Task: estimate the DFT (r2SCAN) result for the (001) surface of Be6B2S (space group Immm, no. 71).
Answer: work function 4.73 eV

Task: estimate the DFT (r2SCAN) result for the (01-15) surface of Ti2B2C (space group R-3m, no. 166).
Answer: work function 4.39 eV

Task: estimate the r²SCAN+rVV10 result for the (101) surface of La3RuN5 (space group P4/ncc, no. 130).
Answer: work function 3.02 eV

Task: estimate the r²SCAN+rVV10 result for the (201) surface of ZrSnS (space group P4/nmm).
Answer: work function 4.63 eV

Task: estimate the DFT (r2SCAN) result for the (10-14) surface of CaLa2Si2S2 (space group R-3m, no. 166).
Answer: work function 3.25 eV

Q: What does DFT (r2SCAN) give for the (0001) surface of Sc2SiBSe (space group P-6m2)?
A: The work function is 5.03 eV.

Task: estimate the DFT (r2SCAN) result for the (130) surface of TaMo8Fe (space group P4/m).
Answer: work function 3.79 eV

Q: What does DFT (r2SCAN) give for the (321) surface of body-centered cubic quicksilver?
A: The work function is 4.33 eV.
Experiment gives Hg (solid, R-3m) a work function of 4.43 eV (polycrystal, 173 K).

Q: What does DFT (r2SCAN) give for the (110) surface of Hf3C2N (space group I4/mmm, no. 139)?
A: The work function is 3.12 eV.

Q: What does DFT (r2SCAN) give for the (211) surface of Ca3InO (space group Pm-3m, no. 221)?
A: The work function is 2.82 eV.

Task: estimate the DFT (r2SCAN) result for the (131) surface of HfZrCu (space group Fmmm).
Answer: work function 3.96 eV

Q: What does DFT (r2SCAN) give for the (01-15) surface of Li4H (space group R-3m)?
A: The work function is 3.03 eV.